Computed values

## tetragonal Cu2Ti3 (space group I4/mmm), (110) surface, 8.7 Å thick film
DFT-r2SCAN results
⟨d_NN⟩: 2.557 Å
film thickness (nucleus to nucleus): 6.488 Å
closest atom–atom distance: 2.504 Å

## orthorhombic ordered ZnS0.6Se0.4 (space group Imm2), (100) surface, 7.7 Å thick film
DFT-r2SCAN results
⟨d_NN⟩: 2.305 Å
film thickness (nucleus to nucleus): 6.386 Å
closest atom–atom distance: 2.256 Å